Calculated properties

Crystal	Symmetry	Method	E_f [eV atom⁻¹]
monoclinic TiNb₃V	P2₁/m	r²SCAN	0.0
monoclinic Rb₂GeB₄O₉	P2₁	r²SCAN	-2.4
Ca3MgZn	Pm-3m	r²SCAN	-0.1
Sr3In8	Immm	r²SCAN	-0.5
tetragonal Sr₂Pt₄AgSi₃	P-4m2	r²SCAN	-0.8
rhombohedral Pb₇TeBr₁₂	R-3	r2SCAN+rVV10	-0.9
tetragonal La₂CdIn₅	I4/mmm	r²SCAN	-0.5
tetragonal CoRh₂Al₃	P4/mmm	r²SCAN	-1.0
tetragonal Sc₄MnRh₅	P4/mmm	r²SCAN	-1.0
tetragonal Mg₃Rh₅P₂	P4/mbm	r²SCAN	-0.7
Cs2RhBr2F4	I4/mmm	r2SCAN+rVV10	-2.0
SrMg3Rh2	P6/mmm	r²SCAN	-0.4
trigonal YTiTaO₆	P-31c	r²SCAN	-3.5
monoclinic Ba₃Mg₂In₄	C2/m	r²SCAN	-0.5
triclinic PbCu(HF₂)F₄	P-1	r²SCAN	-1.9
Ti3Pd3Au2	P4/mmm	r²SCAN	-0.6
monoclinic Y₃Mg₂In₄	C2/m	r²SCAN	-0.5
orthorhombic RbAgPu₂Te₄	Cmcm	r2SCAN+rVV10	-1.2
tetragonal RbNa₂BN₂	I4/mmm	r²SCAN	-0.6
orthorhombic CaY₃Al₂	Pmma	r²SCAN	-0.3
orthorhombic K₂Li₂SnTe₄	Fmm2	r2SCAN+rVV10	-0.9
cubic La₆Mg₂N	Fm-3m	r²SCAN	-0.4
La2HfCo9	R-3m	r²SCAN	0.0
tetragonal K₂GaI₅	I4mm	r2SCAN+rVV10	-1.0